Ti<sub>3</sub>SiC<sub>2</sub> (titanium silicon carbide) [#194], bound O–vacancy pair, with the vacancy on the Ti site,, lowest in energy of the symmetry-distinct Ti sites, O–Ti coordination number 3, one Si atom shifted from Si site to Ti site by r2SCAN -> minimum O-Ti distance 1.97 angstrom, distance from O to the nearest ideal Si lattice site (vacant) 0.96 angstrom